Simulation summary

At the r²SCAN level, a Si_i center in Ni2Al3 in P-3m1 (remark: not checked against measurements) shows a formation energy relative to the most stable Si site in the extreme Ni-rich limit, where a native defect has zero formation energy of 1.80 eV, a formation energy relative to the most stable Si site in the extreme Al-rich limit, where a native defect has zero formation energy of 1.17 eV and a formation energy above that of the most favorable Si site, for chemical potentials at the middle of their allowed range of 1.47 eV.
According to RPBE, Si on Ru's site in Ru2Al3 in I4/mmm (remark: not checked against measurements) has a formation energy relative to the most stable Si site in the extreme Ru-rich limit, where a native defect has zero formation energy of 4.30 eV, a formation energy relative to the most stable Si site in the extreme Al-rich limit, where a native defect has zero formation energy of 0.84 eV and a formation energy above that of the most favorable Si site, for chemical potentials at the middle of their allowed range of 2.57 eV.
At the PBEsol level, a Si_Al center in NiAl in Pm-3m (remark: not checked against measurements) shows a formation energy relative to the most stable Si site in the extreme Ni-rich limit, where a native defect has zero formation energy of 0.00 eV, a formation energy relative to the most stable Si site in the extreme Al-rich limit, where a native defect has zero formation energy of 0.00 eV and a formation energy above that of the most favorable Si site, for chemical potentials at the middle of their allowed range of 0.00 eV.
According to PBEsol, Si on Al's site in Al3Zr in I4/mmm (the 4c Al site, D023 structure) (remark: not checked against measurements) has a formation energy relative to the most stable Si site in the extreme Al-rich limit, where a native defect has zero formation energy of 0.04 eV, a formation energy relative to the most stable Si site in the extreme Zr-rich limit, where a native defect has zero formation energy of 0.04 eV and a formation energy above that of the most favorable Si site, for chemical potentials at the middle of their allowed range of 0.04 eV.
According to RPBE, Si on Cu's site in CuAl in C2/m (the 4i Cu site whose nearest neighbor is Al at 2.38 Å, cell with β = 125°) (remark: not checked against measurements) has a formation energy relative to the most stable Si site in the extreme Cu-rich limit, where a native defect has zero formation energy of 0.79 eV, a formation energy relative to the most stable Si site in the extreme Al-rich limit, where a native defect has zero formation energy of 0.16 eV and a formation energy above that of the most favorable Si site, for chemical potentials at the middle of their allowed range of 0.40 eV.